Task: estimate the r2SCAN meta-GGA result for SrLaZnTl in Cmcm (remark: the magnetic order is undecided).
Answer: largest atomic magnetic moment 0.18 μ_B, Js 0.00 T, absolute value of the spin polarization at EF 0.00 % and energy gain of the FM state over the most stable alternative spin configuration -2 meV per magnetic atom

Q: What does r2SCAN meta-GGA give for NiCrTiS4 in Imma?
A: The largest atomic magnetic moment is 2.70 μ_B, the Js is 0.19 T, the absolute value of the spin polarization at EF is 76 % and the energy gain of the FM state over the most stable alternative spin configuration is 12 meV per magnetic atom.

Task: estimate the r2SCAN+U result for NiVO3 in P-1.
Answer: largest atomic magnetic moment 1.65 μ_B, Js 0.00 T and energy gain of the FM state over the most stable alternative spin configuration -31 meV per magnetic atom

Task: estimate the r2SCAN meta-GGA result for trititanium pentaoxide in No. 12.
Answer: largest atomic magnetic moment 0.26 μ_B, Js 0.00 T, absolute value of the spin polarization at EF 0.00 % and energy gain of the FM state over the most stable alternative spin configuration -12 meV per magnetic atom